Q: What does r²SCAN+rVV10 give for AlGeP in Imm2, No. 44?
A: The formation energy is -0.36 eV per atom.

Q: What does r²SCAN+U give for SrLaMnSbO₆ in P2₁, No. 4?
A: The maximum local magnetic moment is 4.19 μ_B, the spontaneous magnetization is 0.00 T and the energy change from FM to the most stable non-FM ordering is -14 meV per magnetic atom.